Computed values

transition-state theory on rev-vdW-DF2//r²SCAN+rVV10 run on a-SiO2 with an OH site density of 4.1 sites/nm², reaction O-H* + SiMe2(NMe2)2 → O-SiMe2(NMe2)* + HNMe2 (SiMe2(NMe2)2 = bis(dimethylamino)dimethylsilane), supercell area 1.45 nm², p_gas = 10 Pa (remark: this method missed its lab check on sticking probabilities; one patch of a glass that a learned potential made; the slab has a lower form) finished: Arrhenius activation energy at 250 °C, relative to the adsorbed state = 0.66 eV, log10 of the forward rate constant from the adsorbed state (s⁻¹) at 250 °C = 5.0, log10 of the backward rate constant (s⁻¹) at 250 °C = 1.7, lg of the reactive collision probability at the surface at 250 °C = -4.1
transition-state theory on rev-vdW-DF2//r²SCAN+rVV10 run on a-Si3N4 surface bearing 4.3 NH2 groups and 4.3 NH groups per nm², reaction [C5H7O2]* + Ru(cymene)(chd) → [C5H7O2]Ru(cymene)* + chd (Ru(cymene)(chd) = (1,3-cyclohexadiene)(p-cymene)ruthenium) at a full inhibitor layer of acetylacetone (enol) (bound by Hacac + NH2* → C5H7O2* + NH3; 3.4 per nm²), less one molecule per cell,, supercell area 1.16 nm², p_gas = 10 Pa (remark: not checked against measurements; crowded by its periodic images; from a constrained structure, not a true saddle; its edge-sharing tetrahedra may be unusually reactive; one patch of a glass that a learned potential made; the products lie above the transition state; the slab has a lower form; with estimated vibrations) finished: Arrhenius activation energy at 250 °C, relative to the adsorbed state = 2.54 eV, log10 of the forward rate constant from the adsorbed state (s⁻¹) at 250 °C = -10.2
transition-state theory on rev-vdW-DF2//r²SCAN+rVV10 run on a-Al2O3 with an OH site density of 7.2 sites/nm², reaction O-H* + MoCl5 → O-MoCl4* + HCl at a full inhibitor layer of benzotriazole (bound by benzotriazole + OH* → C6H4N3* + H2O; 3.6 per nm²), less one molecule per cell,, supercell area 1.11 nm², p_gas = 10 Pa (remark: not checked against measurements; from a constrained structure, not a true saddle; one patch of a glass that a learned potential made; the slab has a lower form; the true top may be higher; with estimated vibrations) finished: Arrhenius activation energy at 400 °C, relative to the adsorbed state = 1.15 eV, log10 of the forward rate constant from the adsorbed state (s⁻¹) at 400 °C = 4.0, lg of the reactive collision probability at the surface at 400 °C = -5.2
transition-state theory on rev-vdW-DF2//r²SCAN+rVV10 run on bare TiN(100), reaction Ru(EtCp)2 → C14H17Ru* + H* (by C-H scission, on the surface's metal atoms; Ru(EtCp)2 = bis(ethylcyclopentadienyl)ruthenium) at a full inhibitor layer of 3-hexyne (bound by hexyne → C6H9* + ½ H2; 2.8 per nm²), less one molecule per cell,, 1.78 nm² cell, gas at 10 Pa (remark: not checked against measurements; its electronic state is in doubt; with estimated vibrations) finished: Arrhenius activation energy at 250 °C, relative to the adsorbed state = 1.73 eV, log10 of the forward rate constant from the adsorbed state (s⁻¹) at 250 °C = -3.2, log10 of the backward rate constant (s⁻¹) at 250 °C = 7.4, lg of the reactive collision probability at the surface at 250 °C = -13.9
transition-state theory on r²SCAN+rVV10 run on clean (110) surface of tungsten, reaction MoCp2H2 → C10H11Mo* + H* (by C-H scission; MoCp2H2 = bis(cyclopentadienyl)dihydridomolybdenum) at a full inhibitor layer of acetylacetone (enol) (bound by Hacac → C5H7O2* + ½ H2; 2.7 per nm²), supercell area 1.48 nm², p_gas = 10 Pa (remark: not checked against measurements; the inhibitors move aside, over an unknown barrier; with estimated vibrations) finished: Arrhenius activation energy at 250 °C, relative to the adsorbed state = 2.37 eV, log10 of the prefactor of the reaction from the adsorbed state in s⁻¹ at 250 °C = 12.0, log10 of the forward rate constant from the adsorbed state (s⁻¹) at 250 °C = -10.8, log10 of the backward rate constant (s⁻¹) at 250 °C = 5.9, lg of the reactive collision probability at the surface at 250 °C = -23.4
transition-state theory on rev-vdW-DF2//r²SCAN+rVV10 run on a-HfO2 with an OH site density of 6.7 sites/nm², reaction Hf(NMe2)4 → HfC8H24N4(H)* (in which the surface's O-H bond parts, with what it took from the surface in brackets; Hf(NMe2)4 = tetrakis(dimethylamido)hafnium) at a full inhibitor layer of aniline (bound by aniline + OH* → C6H6N* + H2O; 4.2 per nm²), supercell area 1.19 nm², p_gas = 10 Pa (remark: not checked against measurements; one patch of a glass that a learned potential made; with estimated vibrations) finished: Arrhenius activation energy at 250 °C, relative to the adsorbed state = 1.53 eV, log10 of the forward rate constant from the adsorbed state (s⁻¹) at 250 °C = -5.7, log10 of the site-normalized forward reaction rate in s⁻¹ at 250 °C, treating the reaction as irreversible = -15.7
transition-state theory on r²SCAN+rVV10 run on clean (0001) surface of ruthenium, reaction Ru(EtCp)2 → C14H17Ru* + H* (by C-H scission; Ru(EtCp)2 = bis(ethylcyclopentadienyl)ruthenium) at a full inhibitor layer of benzaldehyde (bound by benzaldehyde → C7H5O* + ½ H2; 2.5 per nm²), supercell area 1.57 nm², p_gas = 10 Pa (remark: not checked against measurements; the inhibitors move aside, over an unknown barrier; with estimated vibrations) finished: Arrhenius activation energy at 250 °C, relative to the adsorbed state = 1.86 eV, log10 of the prefactor of the reaction from the adsorbed state in s⁻¹ at 250 °C = 12.8, log10 of the forward rate constant from the adsorbed state (s⁻¹) at 250 °C = -5.0, log10 of the backward rate constant (s⁻¹) at 250 °C = 10.9, lg of the reactive collision probability at the surface at 250 °C = -14.5
transition-state theory on optB88-vdW//r²SCAN+rVV10 run on clean (111) surface of copper, reaction Ta(NMe2)5 → C10H29N5Ta* + H* (by C-H scission; Ta(NMe2)5 = pentakis(dimethylamido)tantalum) at a full inhibitor layer of acetylacetone (enol) (bound by Hacac → C5H7O2* + ½ H2; 2.7 per nm²), supercell area 1.48 nm², p_gas = 10 Pa (remark: not checked against measurements; an unconfirmed saddle; the inhibitors move aside, over an unknown barrier; with estimated vibrations) finished: Arrhenius activation energy at 250 °C, relative to the adsorbed state = 1.24 eV, log10 of the forward rate constant from the adsorbed state (s⁻¹) at 250 °C = 2.1, lg of the reactive collision probability at the surface at 250 °C = -10.1
transition-state theory on r²SCAN+rVV10 run on clean (110) surface of molybdenum, reaction Mo(NtBu)2(NMe2)2 → Mo(NtBu)2(NMe2)* + NMe2* (Mo(NtBu)2(NMe2)2 = bis(tert-butylimido)bis(dimethylamido)molybdenum) at a full inhibitor layer of butanethiol (bound by BuSH → C4H9S* + ½ H2; 5.9 per nm²), supercell area 1.54 nm², p_gas = 10 Pa (remark: not checked against measurements; a surface atom is drawn up, over an unknown barrier; from a constrained structure, not a true saddle; its electronic state is in doubt; the top may be a constrained point on the way into the layer; with estimated vibrations) finished: Arrhenius activation energy at 250 °C, relative to the adsorbed state = 7.70 eV, log10 of the prefactor of the reaction from the adsorbed state in s⁻¹ at 250 °C = 9.5, log10 of the forward rate constant from the adsorbed state (s⁻¹) at 250 °C = -64.6, lg of the reactive collision probability at the surface at 250 °C = -79.0